Calculated properties

Formula; Symmetry; Functional; Result
hexagonal Hf2TiAl3; P63/mmc; r²SCAN; "absolute value of the nuclear quadrupole coupling constant of titanium 20.8 MHz; maximum titanium nuclear quadrupole resonance (NQR) frequency 4.46 MHz; principal EFG component V_zz at the Al site -2.12 ×10²¹ V/m²; asymmetry parameter of the electric field gradient at Al 0.65; absolute value of the nuclear quadrupole coupling constant of aluminum 7.53 MHz; maximum aluminum nuclear quadrupole resonance (NQR) frequency 2.11 MHz"
Pt8Zn2Ge; C2/m; r²SCAN; "absolute value of the nuclear quadrupole coupling constant of germanium 39.6 MHz; maximum germanium nuclear quadrupole resonance (NQR) frequency 6.55 MHz"